First-principles data

PBEsol gives a-Ta60C15N25 (melt-quenched) (remark: a learned potential made the glass) a typical C–C NN distance of 3.09 angstrom, a typical separation between each C atom and its closest N atom of 2.87 angstrom, a typical separation between each C atom and its closest Ta atom of 2.12 angstrom, a typical N–N NN distance of 2.72 angstrom, a typical separation between each N atom and its closest Ta atom of 2.06 angstrom and a typical Ta–Ta NN distance of 2.80 angstrom. r2SCAN on PBEsol geometries gives randomly placed Pd atoms on Ru sites in Ru in P63/mmc (3.1 per 100 lattice sites) an approx. Ru share of PDOS(E_F) of 98 % and an approx. Pd share of PDOS(E_F) of 2 %. HSE06 predicts that C_O + H near the interface of amorphous HfO2 on amorphous InGaZnO4 (1.0 Å into the amorphous InGaZnO4 from interface 2) (remark: one site in one model) has a net spin magnetic moment in charge state +2 of 1 μ_B and a peak single-atom spin from Hirshfeld population analysis, on C, in the +2 charge state of 0.46 μ_B. HSE06-D3(BJ)//r2SCAN+rVV10 gives the reaction O-H* + In(acac)3 → O-In(acac)2* + Hacac (first ligand exchange) on hydroxylated β-Ga2O3(010) surface (5.8 terminal OH nm⁻², 5.8 bridging OH nm⁻²) (1.37 nm² cell) (remark: not checked against measurements; a bond of the adsorbed molecule has already changed) a ΔE_ads before reaction (negative if bound) of -2.14 eV. HSE06 gives oxygen vacancy (V_O) close to the interface between amorphous HfO2 and amorphous SiO2 (2.0 Å into the amorphous HfO2 from interface 1) (remark: one site in one model; shallow levels aren't counted; the defect moves or rebonds away from this site; a lower structure may be missing) a q(E_F = E_VBM), a-HfO2 of 2 e and a stable charge state with the Fermi level at the conduction band minimum of a-HfO2 of -2 e. rev-vdW-DF2 with HSE06 band edges predicts that a Pd interstitial (Pd_i) in zincblende ZnS in F-43m (with the pure elements as reservoirs) (remark: a lower state may be missing; not checked against measurements) has a formation energy ΔE_f with the Fermi level at the center of the bandgap of 1.96 eV and a q minimizing the formation energy E_f(q) at E_F = E_g/2 above the VBM of 0.00 e. r2SCAN gives Au on Si's site next to B on Si's site in diamond cubic Si in Fd-3m (net spin 2 μB at charge 0 and 3 μB at charge -1) (remark: the spin is unsure; the pair isn't bound at some charges; this method missed its lab check) an acceptor ionization energy (0/1−) of 0.42 eV and a (0/1−) level's depth below the conduction band minimum of 0.36 eV. HSE06 on r2SCAN geometries gives an In atom (with a share of the trapped electrons; neighbours O at 2.23, 2.23 and 2.33 Å; nearest metal Zn at 2.84 Å; 2.91 Å from the defect) at interstitial H (charge -1; as a hydroxyl; nearest metals Ga at 2.3 Å, Ga at 2.4 Å, In at 2.8 Å, In at 2.8 Å and Zn at 2.9 Å) in a-InGaZnO (In:Ga:Zn = 1:1:2) (remark: such values missed their lab check, which had only other elements; a learned potential made the glass; it may ionize in a larger cell; metals trap two of the electrons, and in HSE06 such forms are almost never as stable as charge +1; includes a lasting rearrangement of the glass; the sign means little, as η is near 1) a QCC C_Q for In-115 of 199 MHz and an EFG tensor asymmetry of 0.95. HSE06 gives an O vacancy with added N near the interface of amorphous Al2O3 on amorphous InGa3Zn2O8 (5.2 Å into the amorphous Al2O3 from interface 1) (remark: one site in one model) a net spin magnetic moment in charge state +4 of 1 μ_B, a length of the shortest bond formed by the N atom, with O, charge state +4 of 1.133 angstrom, an IAO atomic charge of N for the defect in charge state +4 of 0.18 e and a peak single-atom spin from Hirshfeld population analysis, on N, in the +4 charge state of 0.49 μ_B. HSE06 predicts that Rh on the Mg site (RhMg) in cubic MgO in Fm-3m (net spin 1 μB at charge +2 and 0 μB at charge +1) (remark: such energies were too low in their lab check) has a vertical emission energy for radiative capture of an electron by the defect in charge state +2 of 4.81 eV and an E_abs for hole photoemission to the valence band from q = +2 (vertical) of 1.73 eV. PBEsol predicts that an extra O atom in amorphous VN (begun with parallel moments, in one cell, at the most stable site, with nearby atoms V 1.96, V 1.98, V 2.01, V 2.10 Å away) (remark: a most stable site has a host atom moved to another place, and a lower one may have been missed; a learned potential made the glass) has a Bader charge on O of -1.16 e, an estimated partial volume per O atom of 2.4 Å3, a change in supercell magnetic moment upon O insertion of 0.00 μ_B and a largest displacement magnitude among host atoms (on N) of 1.78 angstrom. HSE06 gives Nb on the Zr site (NbZr) in m-ZrO2 (charge -1, spin 1, about C1 symmetry, nucleus: O with 3 Zr at 2.14 to 2.23 Å and 1 Nb at 2.23 Å, 2.23 Å from the atom with the most spin) a ¹⁷O A_iso of 1.49 MHz, an anisotropic ¹⁷O hyperfine coupling constant b (A∥ = a + 2b) of -1.60 MHz, a C_Q(¹⁷O) of -0.78 MHz, an asymmetry parameter of the electric-field-gradient (EFG) tensor of 0.47, an atomic spin population (Voronoi partitioning) of 0.060 electrons and an atomic p spin population ρ_p (PAW sphere) of 0.010 electrons. r2SCAN on HSE06 geometries gives Cl on the O site adjacent to Ga on the Al site (ClO–GaAl) in corundum (Al2O3) (charge 0, spin 1/2, about C1 symmetry, nucleus: Ga with 3 O at 1.90 to 2.03 Å and 1 Cl at 2.43 Å, part of the defect and with the most spin) (remark: this charge is never the stable one) an e²qQ/h for ⁶⁹Ga of 39.9 MHz and an atomic spin population (Voronoi partitioning) of 0.448 electrons. r2SCAN+rVV10 gives the reaction Sn-O + CH3OH → Sn-OCH3 + H-O of one molecule with one Sn-O bond in amorphous SnO2 (at one 1.93 Å bond picked for a low transition state, with the attacked Sn bonded to 5 O, and the leaving O to 2 Sn at an angle of 141° to the bond, in the product) (remark: a learned potential made the glass; other bonds change too; the attacked bond doesn't fully break) a Bader charge on Sn at the site of attack of 2.56 e, a q_Bader(leaving O) of -1.31 e, an atoms-in-molecules (AIM) net charge of the molecule's oxygen of -1.21 e and a QTAIM charge of the transferred H atom of 0.65 e. HSE06 predicts that V_O near the m-ZrO2(001)/a-SiO2 interface (0.5 Å into the monoclinic ZrO2 from interface 2, at a site bonded to 1 Si + 2 Zr) (remark: one site in one model; this method missed its lab check) has an A_iso(91Zr) of the atom with the highest spin population, q = +1 of -160.7 MHz. HSE06 on r2SCAN geometries predicts that a Ga atom (bonded to 4 O; 3.38 Å from the defect) at an O vacancy holding one H (charge +1; as H on metal; the missing O was bonded to 1 In and 3 Ga; nearest metals Ga at 1.9 Å, Ga at 1.9 Å, Ga at 2.2 Å, In at 2.3 Å and Ga at 3.4 Å) in amorphous InGaO_x (In/Ga = 1/2) (remark: such values missed their lab check; a learned potential made the glass) has a ⁷¹Ga NMR quadrupolar coupling parameter C_Q of 16.9 MHz. PBEsol gives in-plane P diffusion in the Σ5 (310)/[001] symmetric tilt GB of BCC Mo (remark: the same calculation in r2SCAN missed its lab check) a [001] diffusion activation energy, migration plus any defect formation of 1.66 eV, a [1-30] diffusion activation energy, migration plus any defect formation of 1.66 eV, an activation energy difference relative to bulk diffusion, along the easiest direction of -2.24 eV and a ΔQ + E_seg for the direction of lowest activation energy, with ΔQ = Q_gb − Q_bulk of -3.70 eV. detailed balance with unit sticking on rev-vdW-DF2 predicts that the Al/Ru-terminated RuAl(110) surface with adsorbed Al(N(CH3)2)2Cl (remark: this method missed its lab check on binding energies) has a log10(k_des/s⁻¹) at 200 °C of -11.2, a log10(k_des/s⁻¹) at 300 °C of -5.8 and a log10(k_des/s⁻¹) at 400 °C of -2.1. RPBE//rev-vdW-DF2 predicts that the surface reaction RhO(acac)(ads) → Rh(acac)(ads) + O(ads) on Rh(100) (acac: acetylacetonate) has an activation energy from the adsorbed reactant of 0.64 eV. HSE06 predicts that Nb on the In site (NbIn) in cubic InP in F-43m (net spin 0 μB at charge +2 and 1 μB at charge +1) (remark: such barriers missed their lab check, and real ones can be far lower) has a Marcus electron-capture barrier, q = +2 of 1.30 eV, a classical h⁺ capture barrier (CCD curve crossing, q_initial = +1) of 0.01 eV and an activation barrier for capture of a hole at charge +1, Marcus model of 0.01 eV. r2SCAN predicts that an excess Ir atom in non-crystalline Ta3N5 (charge +2, mean over cells) (remark: a learned potential made the glass; charge or spin leaves the guest in some cells) has an Ir Bader charge, initial configuration of migration of 0.88 e, a net spin moment at the start of migration of 1 μ_B, a d_NN(Ir) in the initial state of migration of 2.01 angstrom and a deformation energy of the glass, initial site of the hop of 2.65 eV. binary-encounter-Bethe (BEB) theory on G0W0 levels//ωB97X-D3(BJ) predicts that gaseous GaH2 (name: gallium dihydride) (remark: not checked against measurements) has an electron-impact TICS at 50 eV of 4.49 Å², an electron-impact TICS at 70 eV of 4.55 Å², an electron-impact TICS at 100 eV of 4.31 Å², an electron-impact TICS at 200 eV of 3.45 Å², an electron-impact TICS at 500 eV of 2.19 Å² and an electron-impact TICS at 1000 eV of 1.41 Å². HSE06 predicts that an N vacancy with added H near the interface of Si3N4 on the polar faces of GaN (1.2 Å into the amorphous Si3N4 from interface 1, the Ga face, (0001), of GaN against Si3N4) (remark: one site in one model; the passivant doesn't stay bonded at the defect; not checked against measurements) has a H binding energy at fixed charge state q = +2 (free-atom reference, positive = bound) of 3.90 eV, an energy released on binding a free H atom when E_F lies at the top of the GaN valence band of 2.74 eV and a hydrogen binding energy referenced to the isolated atom (Fermi energy at the center of the GaN bandgap, positive if favorable) of 2.85 eV. PBEsol on rescaled r2SCAN geometries predicts that Cl trapped at a vacancy of V in hexagonal AlV2C in P6_3/mmc (Cl next to 3 V, one Al atom moved from its own site to a site of V) (remark: not checked against measurements) has an interstitial Cl–vacancy binding energy without zero-point correction (positive = attractive) of 3.92 eV and a zero-point-corrected vacancy binding energy E_bind of interstitial Cl (ZPE from r2SCAN, positive when binding is favorable) of 3.92 eV.